{"formula": "intermediate in aqueous Br2 oxidation of the In-Sb bond in the InCl2(H2O)-SbH2 InSb cluster model", "case": "3 further explicit waters, etchant at 1 mol/L, multistep oxidation; at this point: with the bond whole and no new group other than water on the metal after the oxidant has split", "xc": "ωB97M-V/SMD//B3LYP-D4", "Wiberg index of the scissile In–Sb bond to the leaving group": 0.39, "IAO-derived charge of the indium center [e]": 1.22, "leaving Sb atom charge (IAO) [e]": 0.75}